crystal  symmetry  system  theory  surface formation energy [J/m2]
(100) ZrS2 surface  Pca21  film thickness 12.8 Å  r²SCAN  1.02